Simulation summary

a free-standing (101) film of 6 cation layers cut from tetragonal (P42/nmc) HfO2, indexed on a 3.6 × 3.6 × 5.2 Å cell, bare, doped with 2 Al for Hf and 1 O vacancy per 45 Å² cell, dopants in the middle layers by r2SCAN+rVV10 (remark: not checked against measurements; the doped film is only metastable) -> energy of solution with corundum consumed and monoclinic HfO2 released 1.191 eV per Al, abs. change in face-to-face E_vac offset (doped vs. undoped) 0.10 eV